First-principles data

Crystal & Space group & Theory & Remark & Result \\
\hline
Ag3AlO4 & P-43n & r²SCAN & the magnetic order is undecided & highest magnetic moment on any atom 0.30 μB; μ_0M 0.23 T; magnitude of the spin polarisation P at the Fermi energy 78 %; min(E_non-FM) − E_FM 2 meV per magnetic atom \\
MgSnSe2 & Pnma & r2SCAN+rVV10 & - & cell volume per atom 27 Å³ per atom \\